Calculated properties

## monoclinic FeMn2CsO6 [C2/m, monoclinic], (001) surface plane
r²SCAN+U results
ionisation energy: 3.28 eV

## orthorhombic FeSbO3 [Pnma, orthorhombic], (001) surface plane
r²SCAN+U results
ionisation energy: 5.51 eV

## GeSi [P21], (001) surface
r²SCAN results
ionisation energy: 5.03 eV

## tetragonal GaTl2Ge3SiBO12 [I-4, tetragonal], (100) surface plane
r²SCAN results
ionisation energy: 6.24 eV

## Ga4Al2Sb5As [P3m1], (11-20) surface
r²SCAN+rVV10 results
ionisation energy: 5.01 eV

## Hf2(BO4)(PO4) [I-4m2], (100) surface
r²SCAN results
ionisation energy: 7.06 eV

## orthorhombic In3Mg3Pb3Na2KSe12 [I222, orthorhombic], (010) surface plane
r²SCAN results
ionisation energy: 6.17 eV

## wurtzite InN, (10-10) surface plane
r²SCAN results
ionisation energy: 5.23 eV

## tetragonal AlGaMgO4 [P4122, tetragonal], (110) surface plane
r²SCAN results
ionisation energy: 6.50 eV

## monoclinic LaYB2O6 [P21/c, monoclinic], (110) surface plane
r²SCAN results
ionisation energy: 6.00 eV

## Sc2Mo3O12 [Pbcn], (100) surface
r²SCAN results
ionisation energy: 8.46 eV

## monoclinic TiGeF6 [Cc, monoclinic], (010) surface plane
r²SCAN results
ionisation energy: 8.86 eV

## cubic BN, (110) surface plane
r²SCAN results
ionisation energy: 6.08 eV

## chalcopyrite BeSiN2 [I-42d], (110) surface
r²SCAN results
ionisation energy: 6.37 eV

## monoclinic AuTlS [C2/m, monoclinic], (10-1) surface plane
r²SCAN results
ionisation energy: 5.00 eV

## In2Al3BiSb4 [R3m], (11-20) surface
r²SCAN+rVV10 results
ionisation energy: 4.95 eV

## trigonal ScBa3SbTeS3 [P-3, trigonal], (10-10) surface plane
r²SCAN+rVV10 results
ionisation energy: 2.90 eV

## NOF [Pnma], (100) surface
r²SCAN+rVV10 results
ionisation energy: 7.42 eV

## Cs2Cr3Te4 [C2/c], (001) surface
r²SCAN results
ionisation energy: 3.03 eV

## cubic Ga4Rb4Ge19 [P-43n, cubic], (110) surface plane
r²SCAN results
ionisation energy: 4.11 eV

## tetragonal VO5P [P4/nmm, tetragonal], (001) surface plane
r²SCAN results
ionisation energy: 7.93 eV

## tetragonal Ga3In3As2P4 [I-42d, tetragonal], (106) surface plane
r²SCAN results
ionisation energy: 5.35 eV

## tetragonal CdHg2MgSe4 [I-42m, tetragonal], (001) surface plane
r²SCAN+rVV10 results
ionisation energy: 5.92 eV

## rhombohedral Sc14LiNa6As7S14 [R-3, rhombohedral], (11-26) surface plane
r²SCAN+rVV10 results
ionisation energy: 4.44 eV